Compound; Symmetry; System; Functional; Result; experiment
Fe6PdNi; P4/mmm; -; DFT-PBEsol; "length of lattice vector a 3.887 angstrom; c 6.217 angstrom; crystal density 8.840 g/cc; mean distance to the closest neighbouring atom 2.465 angstrom; distance from palladium to the closest atom in its first coordination shell 2.539 angstrom; maximum distance from Pd to its first-shell neighbors 3.109 angstrom"; -
ordered GaP0.375As0.25Sb0.375; P3m1; -; DFT-PBE; "length of lattice vector a 4.116 angstrom; c 27.17 angstrom; crystal density 4.857 g/cc; mean distance to the closest neighbouring atom 2.483 angstrom"; -
wurtzite AlN; P63mc; -; DFT-PBEsol; "length of lattice vector a 3.114 angstrom; c 4.984 angstrom; crystal density 3.253 g/cc; mean distance to the closest neighbouring atom 1.891 angstrom"; a = 3.111, c = 4.98 Å, density 3.3 g/cm³ (ceramic, AlN > 97%)
LiNbO3-type LiTaO3; -; -; DFT-PBEsol; "length of lattice vector a 5.139 angstrom; c 13.77 angstrom; crystal density 7.463 g/cc; mean distance to the closest neighbouring atom 1.944 angstrom"; a = 5.154, c = 13.783 Å (single crystal), density 7.454 g/cm³ (trigonal, 298 K, X-ray density)
HfMoO5; Pm; (001) plane strained biaxially by -1.5%; DFT-PBE; "length of lattice vector a 3.916 angstrom; b-axis length 3.737 angstrom; c 6.614 angstrom; crystal density 6.147 g/cc; mean distance to the closest neighbouring atom 1.885 angstrom; distance from hafnium to the closest atom in its first coordination shell 1.967 angstrom"; -
Hf2ZrN2; R-3m; -; DFT-PBE; "length of lattice vector a 3.240 angstrom; c 23.40 angstrom; crystal density 11.15 g/cc; mean distance to the closest neighbouring atom 2.269 angstrom; distance from zirconium to the closest atom in its first coordination shell 2.307 angstrom; maximum distance from Zr to its first-shell neighbors 2.307 angstrom"; -
In5GaAs6; Pm; (010) plane strained biaxially by +0.75%; DFT-PBE; "length of lattice vector a 7.542 angstrom; b-axis length 4.294 angstrom; c 10.66 angstrom; crystal density 5.257 g/cc; mean distance to the closest neighbouring atom 2.623 angstrom; distance from gallium to the closest atom in its first coordination shell 2.526 angstrom"; -
InAl2As2Sb; P3m1; -; DFT-r2SCAN; "length of lattice vector a 4.209 angstrom; c 10.43 angstrom; crystal density 4.567 g/cc; mean distance to the closest neighbouring atom 2.549 angstrom"; -
TiS2; P-3m1; -; PBE+D3(BJ); "length of lattice vector a 3.357 angstrom; c 5.511 angstrom; crystal density 3.458 g/cc; mean distance to the closest neighbouring atom 2.408 angstrom; distance from sulfur to the closest atom in its first coordination shell 2.408 angstrom; maximum distance from S to its first-shell neighbors 2.408 angstrom"; a = 3.405 Å (CdI2 type), density 3.28 g/cm³
CaCdZnSb2; P3m1; (0001) plane strained biaxially by +2%; DFT-PBEsol; "length of lattice vector a 4.613 angstrom; c 7.317 angstrom; crystal density 5.683 g/cc; mean distance to the closest neighbouring atom 2.884 angstrom; distance from calcium to the closest atom in its first coordination shell 3.211 angstrom; maximum distance from Ca to its first-shell neighbors 3.213 angstrom"; -
Zr3Ge3N8; Imm2; [001] axis strained uniaxially by +1%; DFT-PBE; "length of lattice vector a 5.999 angstrom; b-axis length 6.296 angstrom; c 9.315 angstrom; crystal density 5.698 g/cc; mean distance to the closest neighbouring atom 1.985 angstrom; distance from zirconium to the closest atom in its first coordination shell 2.052 angstrom"; -
FeIrNi2; Pmm2; pressurized to 12 GPa; DFT-PBE; "length of lattice vector a 3.563 angstrom; b-axis length 3.626 angstrom; c 7.167 angstrom; crystal density 13.11 g/cc; mean distance to the closest neighbouring atom 2.487 angstrom; distance from iridium to the closest atom in its first coordination shell 2.523 angstrom"; -